[DFT (r2SCAN)] amorphous gallium zinc oxide with an atomic Ga:Zn ratio of 5:1, Ga atom (bonded to 5 O; 3.68 Å from the defect) at interstitial H (charge -1; as a hydroxyl; nearest metals Zn at 2.5 Å, Ga at 2.5 Å, Ga at 2.5 Å, Ga at 2.6 Å and Ga at 2.8 Å) (remark: not checked against measurements; a learned potential made the glass; metals trap two of the electrons; includes a lasting rearrangement of the glass; without the cell's charged background, about 0.2 eV higher per unit of positive charge; with the core hole its sign may differ): initial-state chemical shift of the Ga 1s binding energy from its mean in the defect-free film = -0.04 eV, initial-state gallium 1s core-electron binding energy minus that of the same atom without the defect = -0.12 eV
[DFT (r2SCAN)] ordered Hf0.5Zr0.5O2 (space group Pc), Mg_{Hf}–H_{i}, μ_tot(q = +1) = 0 μB, μ_tot(q = 0) = 1 μB (remark: one charge is never the lowest (negative U); one vibration describes it poorly; from an extrapolated curve; such barriers missed their lab check, and real ones can be far lower): height of the crossing point above the initial-state minimum in the configuration coordinate diagram, electron capture at q = +1 = 0.00 eV, Marcus barrier for electron capture in charge state +1 = 0.05 eV
[DD-RSH-CAM] alpha-Ga2O3, Pt_{i} (remark: a lower state may be missing; spin-orbit coupling matters here, and is left out; less sure for a partly filled d or f shell; a charge may not be stable; the host's gap may be too wide; the guest may have taken a host atom's site; this method missed its lab check): (4+/3+) CTL above the VBM = 3.41 eV, (4+/3+) CTL below the CBM = 2.48 eV
[rev-vdW-DF2] Al(Me-amd)(C2H5) adsorbed on Al/Ru-terminated RuAl(110), Me-amd: N,N'-dimethylacetamidinate: maximum C–N bond distance in the adsorbate = 1.47 Å
[r2SCAN+rVV10] amorphous SiO2 with one OH group to six Si (modelled as Si36O75H6), reaction Si-O + H2S → Si-SH + H-O of one molecule with one Si-O bond, at one 1.59 Å bond picked as typical, with the attacked Si bonded to 4 O, and the leaving O to 2 Si at an angle of 172° to the bond (remark: the glass is a bond-switching model; the attacked bond doesn't fully break): change in zero-point energy from the isolated gas molecule and empty glass to the transition state = 0.10 eV, ZPE correction to ΔE_rxn (relative to the separated gas molecule and glass) = 0.16 eV
[harmonic transition-state theory on r2SCAN+rVV10//rev-vdW-DF2] reaction SiHCl3* → SiHCl2* + Cl* on Si-terminated IrSi(011) (axes b < a < c) precovered with 7.6 Cl per nm², simulation cell of 1.57 nm² in the surface plane (remark: the same calculation in rev-vdW-DF2 missed its lab check on clean surfaces' barriers; the layer rearranges into a higher form than its reference, and a lower one may exist; may be too fast, as any rise to the separated fragments isn't counted): 200 °C forward rate constant, log10(k/s⁻¹) = -6.2, 300 °C forward rate constant, log10(k/s⁻¹) = -3.1, 400 °C forward rate constant, log10(k/s⁻¹) = -0.9, log10 of the reactive sticking probability at 300 °C, assuming no blocking by the layer = -16.7
[PBEsol on HSE06 geometries] monoclinic HfO2 (space group P21/c), S on O's site next to W on Hf's site, charge -1, spin 3/2, on the O site with 3 Hf at a mean 2.08 Å, about C1 symmetry, nucleus: Hf with 7 O at 1.99 to 2.28 Å, 3.84 Å from the atom with the most spin: N↑ − N↓ in the atom's Voronoi cell = 0.043 electrons
[PBEsol on HSE06 geometries] non-crystalline ZrO2 layer over a non-crystalline Al2O3 underlayer, O vacancy (charge +2; 4.2 Å into the amorphous ZrO2 from the interface; nearest its centre are O at 1.6 Å, O at 1.8 Å and Zr at 2.0 Å) in a stack (remark: atoms' shifts narrowly missed their lab check; one small model of the interface; includes a wider rearrangement of the stack; atoms move off their sites): defect-induced initial-state O 1s core-level shift for one atom 1.6 Å from the defect center = 0.27 eV, defect-induced initial-state O 1s core-level shift for one atom 1.8 Å from the defect center = 0.40 eV, mean initial-state Zr 3d core-level shift (CLS) in binding energy due to the defect for 2 atoms at 2.0 Å from its centre = 0.20 eV, defect-induced initial-state O 1s core-level shift for one atom 2.2 Å from the defect center = 0.44 eV, defect-induced initial-state Zr 3d core-level shift for one atom 2.4 Å from the defect center = 0.14 eV, defect-induced initial-state O 1s core-level shift for one atom 2.5 Å from the defect center = 0.03 eV
[DFT (r2SCAN)] InP, P_{In}–Va_{In}, defect charge -1, Cs point symmetry (remark: further local modes may be missing): minimum P–P distance at the defect (64-site cell, 1 k-point) = 2.189 Å, net integrated spin magnetization = 0 Bohr magnetons
[DFT (r2SCAN)] amorphous gallium zinc oxide with an atomic Ga:Zn ratio of 1:1, O atom (bonded to 3 Ga; 2.81 Å from the defect) at an O vacancy (charge 0; the missing O was bonded to 2 Ga and 1 Zn; nearest metals Ga at 1.7 Å, Zn at 1.9 Å, Ga at 2.9 Å, Ga at 3.0 Å and Ga at 3.6 Å) (remark: such values missed their lab check; a learned potential made the glass; includes a lasting rearrangement of the glass): ¹⁷O C_Q = 5.63 MHz, electric-field-gradient (EFG) asymmetry η = 0.08
[hybrid DFT (HSE06)] AlN, Zn_{Al}–Zn_{Al}, charge 0, spin 1, about Cs symmetry, nucleus: N with 3 Al at 1.90 Å and 1 Zn at 2.30 Å, 3.16 Å from the atom with the most spin (remark: sensitive to the k-mesh): ¹⁴N isotropic hyperfine coupling constant = 9.97 MHz, ¹⁴N anisotropic hyperfine constant b (A∥ = a + 2b) = 15.5 MHz, e²Qq/h (¹⁴N) = 5.43 MHz, EFG asymmetry (Vxx − Vyy)/Vzz = 0.00, N↑ − N↓ in the atom's Voronoi cell = 0.657 electrons, integrated s spin density inside the atomic PAW sphere = 0.016 electrons
[optB88-vdW//rev-vdW-DF2] HCOOH adsorbed on F-precovered Ru(0001) with 11.8 F atoms per nm², simulation cell of 1.02 nm² in the surface plane (remark: the same calculation in rev-vdW-DF2 missed its lab check on clean surfaces): ΔE_ads (negative for stable adsorption) = -1.42 eV, ΔΔE_ads vs. clean surface (positive = weaker binding) = -0.55 eV
[rev-vdW-DF2] W in place of one Ni atom 4.3 Å below the Al-terminated NiAl(100) surface: W height above the topmost atoms of the clean surface = -4.22 Å, W displacement from the ideal lattice site = 0.08 Å, r(W–nearest Al) = 2.57 Å, r(W–nearest Ni) = 2.90 Å, partial charge on W from Bader analysis = -2.68 e, greatest distance moved by a host atom = 0.16 Å
[hybrid DFT (HSE06)] regular Ge-Ge bond near the interface of GeO2 on Ge(001) after nitridation of the GeO2, with 2 H atoms added, 1.1 angstroms inside the germanium from interface 2 (remark: one site in one model; the passivant doesn't stay bonded at the defect; its depth differs with its charge; not checked against measurements): energy released on binding 2 free H atoms at constant charge +2 = 5.47 eV, E_bind (positive = bound) referenced to 2 H atoms in vacuum, EF = EV of Ge = 4.31 eV
[DFT (PBEsol)] Co (space group P63/mmc), ledge along [-12-10] characteristic of vicinal planes tilted towards (0001) from the (10-11) face, (30-34) vicinal slab, no reconstruction, step height 1 layer, terrace width 14.5 Å, short first interlayer spacing on the terrace, second-lowest-energy step-edge termination (PBEsol), minimum coordination number 7 at Co (remark: such dipoles came out smaller than the few measured ones): electric dipole moment of one repeat length of step (positive for work function change ΔΦ < 0) = 0.117 D
[r2SCAN molecular dynamics] single-silanol α-cristobalite SiO2(101) (4.9 nm⁻²) dosed with 2.5 nm⁻² HF, one impact of a neutral 25 eV Ar atom, at normal incidence, lateral offsets 1.30 Å from O (1.1 Å down from the top) and 0.26 Å from Si (2.1 Å down from the top), surface at 0 K (remark: one trajectory, not a mean): largest depth attained by Ar along the inward normal from the uppermost host atom (negative above it) = 0.78 Å, minimum projectile–F separation during the impact = 2.83 Å, minimum projectile–H separation during the impact = 2.25 Å, minimum projectile–O separation during the impact = 1.81 Å, minimum projectile–Si separation during the impact = 1.64 Å, maximum Si recoil energy in the slab = 2.93 eV
[r2SCAN+rVV10//rev-vdW-DF2] the reaction Al(CH3CH(CH2)CH3)(Cp)* → Al(CH3CH(CH2)CH3)* + (Cp)* on Al/Cu-terminated θ-CuAl2(101) (remark: the same calculation in rev-vdW-DF2 missed its lab check): intrinsic activation energy of the surface step, from the adsorbed reactant = 0.33 eV
[DFT (PBEsol)] AlFe (space group Pm-3m), under uniaxial tension along [100], all other stress components relaxed: true stress at 1% elongation = 1.86 GPa, true stress at 2.5% elongation = 4.47 GPa, true stress at 5% elongation = 8.30 GPa
[ωB97M-V/SMD//B3LYP-D4] the second intermediate in the aqueous oxidation of the Si-Ge bond of Si(OH)-Ge at a corner of a ten-atom cage cut from silicon and capped with H, as on a (111) face, with Si elsewhere (a cluster model of SiGe) by H2O2, 3 further explicit waters, etchant at 1 mol/L, multistep oxidation; at this point: adduct: WBI of the Si–Ge bond to the leaving group = 0.72, partial charge on the central Si from IAO population analysis = 0.72 e, leaving-germanium IAO charge = -0.06 e
[r2SCAN-D4//ωB97X-D3(BJ)] gas-phase dissociation LaPhCl2 → LaCl2 + Ph (remark: not checked against measurements): bond strength (BDE, 0 K) = 3.13 eV
[DFT (r2SCAN)] H diffusion along the coincident-site Cu(111)/SiO2(0001) heterointerface (O-terminated α-quartz SiO2), periodic interface cell with 4:1 surface cells, 0° between the lattices, SiO2 strain 2.8% × 2.8% (remark: this method missed its lab check; an idealized interface): ΔE_sub of H relative to the most stable H state there = 0.00 eV, interstitial hydrogen energy relative to the most stable hydrogen state there = 0.19 eV
[RPBE//rev-vdW-DF2] reaction Pt(CH3)2(CO)2* + H* → Pt(CH3)(CO)2* + CH4* on Si-terminated PtSi(011) (axes b < a < c) precovered with 2.5 H per nm², simulation cell of 1.58 nm² in the surface plane (remark: it may split as it lands): E_act vs. separately adsorbed reactants = 1.31 eV
[ωB97M-V//ωB97X-D3(BJ)] gas-phase dissociative ionization e⁻ + MnCp(CO)2(OH2) → Mn(CO)2(OH2)⁺ + Cp + 2 e⁻ (remark: not checked against measurements): thermochemical threshold at 0 K = 9.19 eV
[LAK on r2SCAN geometries] amorphous indium gallium oxide with an atomic In:Ga ratio of 2:1, Ga atom (bonded to 4 O; 3.96 Å from the defect) at an O vacancy (charge 0; the missing O was bonded to 4 In; nearest metals In at 1.8 Å, In at 1.9 Å, In at 2.4 Å, In at 2.5 Å and Ga at 3.5 Å) (remark: such values missed their lab check; a learned potential made the glass): ⁷¹Ga quadrupole coupling C_Q (eQV_zz/h) = -24.4 MHz
[r2SCAN with semicore states] amorphous gallium zinc oxide with an atomic Ga:Zn ratio of 1:2, Zn atom (bonded to 3 O at 1.84 to 1.99 Å), defect-free, melt-quenched sample 6 (remark: such values missed their lab check; a learned potential made the glass): ⁶⁷Zn NMR quadrupolar coupling parameter C_Q = 46.1 MHz
[HSE06-D3(BJ)//r2SCAN+rVV10] hydroxylated rutile SnO2(110), with 4.7 terminal OH and 4.7 bridging OH per nm², reaction O-H* + Sn(hmds)2 → O-Sn(hmds)* + SiMe3(NHSiMe3) (first ligand exchange; hmds = bis(trimethylsilyl)amido), 1.29 nm² cell (remark: not checked against measurements; sensitive to the slab's thickness): adsorption energy before reaction, E(adsorbed) − E(separated) = -1.34 eV, reaction energy from separated reactants to separated products, best site found = -1.68 eV
[r2SCAN molecular dynamics] initially clean TiN(100) with 8.4/nm² of its N exchanged for O, recoil ejection of TiO3 from the surface, 23.21 eV outward normal kick, whole TiO3 moiety with shared ligands, anchored by 2 Ti-N and 12 O-Ti bonds, Ti 0.36 Å below the highest atom, 0.71 nm² cell, 0 K, 1 trajectory: potential energy change at 7.99 fs = 2.15 eV, potential energy change at 16.32 fs = 5.09 eV, potential energy change at 24.79 fs = 7.43 eV, potential energy change at 34.92 fs = 9.45 eV, potential energy change at 47.18 fs = 10.63 eV, potential energy change at 60.99 fs = 12.87 eV
[HISS] monoclinic O2Zr (space group P21/c), Ti_{Zr}, μ_tot(q = -1) = 1 μB, μ_tot(q = -2) = 2 μB (remark: such barriers missed their lab check, and real ones can be far lower): height of the crossing point above the initial-state minimum in the configuration coordinate diagram, electron capture at q = -1 = 0.08 eV, Marcus barrier for electron capture in charge state -1 = 0.08 eV
[r2SCAN+rVV10] N,F-codoped polar orthorhombic Hf0.5Zr0.5O2 (Pca2_1) with N on 3.12% and F on 3.12% of the anion sites, zero stress, single Hf16Zr16O60N2F2 SQS, homogeneous polarization switching via the tetragonal phase: mean anion displacement between the two polarization states, relative to the cations = 0.563 Å, path-averaged effective charge of an anion = -1.89 e
[rev-vdW-DF2] CH3 on C6H6/Mo(110) at a precoverage of 1.7 C6H6/nm², simulation cell of 1.75 nm² in the surface plane: Bader charge on the adsorbate (net) = -0.55 e, adsorption-induced work function change = -0.06 eV, highest unscaled harmonic adsorbate frequency ω_max = 2851 cm⁻¹
[r2SCAN on HSE06 geometries] 4H-CSi (space group P63mc), As_{Si}–F_{C}, 4H polytype, charge +1, spin 1/2, on the hexagonal site of Si and the quasi-cubic site of C, about C1 symmetry, nucleus: C with 3 Si at 1.87 to 1.89 Å and 1 As at 2.00 Å, 4.96 Å from the atom with the most spin: N↑ − N↓ in the atom's Voronoi cell = 0.056 electrons
[optB88-vdW//rev-vdW-DF2] reaction Mo(C6H6)2* → Mo(cyclo[CCHCHCHCHCH])(C6H6)* + H* on Si-terminated Mo5Si3(110) (remark: the same calculation in rev-vdW-DF2 missed its lab check): intrinsic activation energy of the surface step, from the adsorbed reactant = 0.85 eV, saddle-point energy with respect to the gaseous reactant = -0.35 eV